Simulation summary

crystal & system & functional & remark & result \\
\hline
breaking of the Ge-O bond of GeF$_{3}$-OSi(OH)$_{3}$ by water in aqueous solution (a model cluster for germanium silicate) & 3 further explicit waters, in pure water, associative path & LC-ωPBE-D3(BJ)/SMD//B3LYP-D4 & this method missed its lab check & Gibbs energy of the third intermediate relative to the separated reactants (adduct, 25 °C) -33.7 kJ/mol; Gibbs energy of the fourth intermediate relative to the separated reactants (adduct, 25 °C) -14.7 kJ/mol; Gibbs energy of the fifth transition state relative to the separated reactants (Ge-O breaks and H transfer, 25 °C) -4.6 kJ/mol; Gibbs energy of the product complex relative to the separated reactants (25 °C) -34.1 kJ/mol \\
SiF$_{3}$–NHSi(CH$_{3}$)$_{3}$ + H2O (aqueous Si–N cleavage assisted by H$_{3}$PO$_{4}$, SiCN cluster model) & 3 further explicit waters, etchant at 1 mol/L, associative path & LC-ωPBE-D3(BJ)/SMD//B3LYP-D4 & this method missed its lab check & Gibbs energy of the third intermediate relative to the separated reactants (adduct, 25 °C) -48.6 kJ/mol; Gibbs energy of the fourth transition state relative to the separated reactants (Si-O breaks and 2 H transfers, 25 °C) 12.6 kJ/mol; Gibbs energy of the fourth intermediate relative to the separated reactants (adduct, 25 °C) -10.2 kJ/mol; Gibbs energy of the fifth transition state relative to the separated reactants (Si-N breaks, 25 °C) 16.8 kJ/mol; Gibbs energy of the product complex relative to the separated reactants (25 °C) -55.9 kJ/mol \\
the aqueous cleavage of the Ta-O bond of TaO(OH)2-OTaO(OH)2 (a cluster model of Ta2O5) by HF2⁻ & 6 further explicit waters, etchant at 1 mol/L, a path on which the metal first binds the new group & r2SCAN-D4/SMD//B3LYP-D4 & this method missed its lab check; includes the metal's uptake of water; the metal may hold too few waters; forms with a further bridge, which can be much lower, were left out & Gibbs energy of the third intermediate relative to the separated reactants (with the bond whole and a new group other than water on the metal, 25 °C) -128.1 kJ/mol; Gibbs energy of the product complex relative to the separated reactants (25 °C) -133.1 kJ/mol \\
the aqueous cleavage of the Nb-O bond of NbO(OH)2-ONbO(OH)2 (a cluster model of Nb2O5) by H2O2 (keeping its O-O bond) & 3 further explicit waters, etchant at 1 mol/L, a path on which the metal first binds the new group & r2SCAN-D4/SMD//B3LYP-D4 & this method missed its lab check; includes the metal's uptake of water; the metal may hold too few waters; forms with a further bridge, which can be much lower, were left out & Gibbs energy of the third intermediate relative to the separated reactants (with the bond whole and a new group other than water on the metal, 25 °C) -61.8 kJ/mol; Gibbs energy of the product complex relative to the separated reactants (25 °C) -36.7 kJ/mol \\
aqueous Si–N cleavage of the Si(NH$_{2}$)F$_{2}$-NHSiH$_{3}$ cluster model of SiN_x with water as the reactant and NH$_{3}$ as the promoter & 3 further explicit waters, etchant at 1 mol/L, associative path & r2SCAN-D4/SMD//B3LYP-D4 & this method missed its lab check & Gibbs energy of the third intermediate relative to the separated reactants (adduct, 25 °C) -11.3 kJ/mol; Gibbs energy of the fourth intermediate relative to the separated reactants (adduct, 25 °C) -17.1 kJ/mol; Gibbs energy of the fifth intermediate relative to the separated reactants (adduct, 25 °C) -36.8 kJ/mol; Gibbs energy of the sixth transition state relative to the separated reactants (Si-N breaks, 25 °C) -21.6 kJ/mol; Gibbs energy of the product complex relative to the separated reactants (25 °C) -53.2 kJ/mol \\
Si-Si bond cleavage in Si(NH$_{2}$)$_{3}$-SiH$_{3}$ by HF$_{2}$⁻ in aqueous solution (Si-rich SiN_x cluster model) & 3 further explicit waters, etchant at 1 mol/L, associative path & ωB97M-V/C-PCM//B3LYP-D4 & this method missed its lab check & Gibbs energy of the third intermediate relative to the separated reactants (with the bond broken and a new group on the center, 25 °C) -33.4 kJ/mol; Gibbs energy of the fourth transition state relative to the separated reactants (H transfer, 25 °C) -6.8 kJ/mol; Gibbs energy of the product complex relative to the separated reactants (25 °C) -117.8 kJ/mol \\
the aqueous cleavage of the Si-N bond of Si(OSiH3)2(NH2)-NHSiH3 (a cluster model of silicon oxynitride) by HF with HCl & 3 further explicit waters, etchant at 1 mol/L, its parts already together, associative path & LC-ωPBE-D3(BJ)/SMD//B3LYP-D4 & this method missed its lab check & Gibbs energy of the third intermediate relative to the separated reactants (adduct, 25 °C) -78.0 kJ/mol; Gibbs energy of the fourth transition state relative to the separated reactants (Si-N breaks, 25 °C) -39.5 kJ/mol; Gibbs energy of the product complex relative to the separated reactants (25 °C) -100.4 kJ/mol \\
hydrolytic cleavage of the silicon–oxygen bond of the SiO$_{2}$ model compound Si(OH)$_{2}$F-OSi(OH)$_{3}$ by H2O in an aqueous medium & 4 further explicit waters, in pure water, associative path & LC-ωPBE-D3(BJ)/SMD//B3LYP-D4 & this method missed its lab check & Gibbs energy of the third intermediate relative to the separated reactants (adduct, 25 °C) 47.1 kJ/mol; Gibbs energy of the fourth transition state relative to the separated reactants (Si-O breaks, 25 °C) 54.2 kJ/mol; Gibbs energy of the product complex relative to the separated reactants (25 °C) 25.9 kJ/mol \\